a free-standing (-111) slab of monoclinic (P21/c) HfO$_{2}$ with 5 cation layers (with 1 NH3 taken up on each face per 44 Å² cell) was studied in one-shot HSE06 on r2SCAN+rVV10 orbitals and geometries (remark: this method missed its lab check; sensitive to the arrangement of H; the k-mesh can miss a band edge), where its E$_{vac}$ − E$_{VBM}$(bulk) averaged over both surfaces equals 6.42 eV.